Computed values

reaction Ru(Cp)* → Ru* + (Cp)* on Al-terminated RuAl(100) by RPBE//rev-vdW-DF2 (remark: this method puts whole depositions too far uphill) => reaction energy (each species adsorbed separately) 1.42 eV
the reaction Mo(NH)I3* + H* → Mo(NH)I2* + HI* on Mo/N-terminated β-Mo2N(001) by optB88-vdW//rev-vdW-DF2 (remark: this method puts whole depositions too far uphill; the program warned about an electronic state) => reaction energy (each species adsorbed separately) 1.66 eV
the reaction Ta(N(CH3)2)3(NH2)* → Ta(N(CH3)2)2(NH2)* + N(CH3)2* on N-terminated ε-TaN(10-11) by rev-vdW-DF2 (remark: this method puts whole depositions too far uphill) => reaction energy (each species adsorbed separately) -0.50 eV
amorphous WO3 with 4.1 OH/nm² (model of the native oxide on W), reaction O-H* + Ru(EtCp)2 → O-Ru(EtCp)* + EtCpH (Ru(EtCp)2 = bis(ethylcyclopentadienyl)ruthenium) at a full inhibitor layer of acetic acid (bound by AcOH + OH* → C2H3O2* + H2O; 3.4 per nm²), less one molecule per cell,, 1.46 nm² periodic slab model by optB88-vdW//r2SCAN+rVV10 (remark: not checked against measurements; one patch of a glass that a learned potential made) => reaction energy (from the separated reactants to the adsorbed products) -0.24 eV